crystal & symmetry & system & theory & theoretical widest gap near the Fermi level [eV] & theoretical gap between filled and empty levels [eV] \\
\hline
orthorhombic BiCuF2S & Cmcm & neutral Va_F defect, 30-atom cell & DFT (r2SCAN) & 0.850 & 0.000 \\
InGa3Al4Se8 & P3m1 & - & HSE06+D3(BJ) & 1.481 & 1.481 \\